First-principles data

* NiFe [Pmmn], +1% biaxial strain in the (001) plane: PET-OMat-S (machine-learned potential) E_strain 2.121 meV atom⁻¹, average of the two in-plane principal stresses (tension taken as positive) 2.996 GPa
* ordered PbS₀.₅Se₀.₅ [P1̄], P1̄ ordering: PET-OMat-S (machine-learned potential) compression modulus 49 GPa
* AgBiO₂ [P4mm]: GGA-PBE (remark: doubtful: it includes the strain energy of another functional's geometry) formation enthalpy -0.52 eV/atom
* Li₂Al₂Se₃Te [C2]: mBJ (remark: doubtful) orientationally averaged effective hole mass (harmonic average) 0.781 m0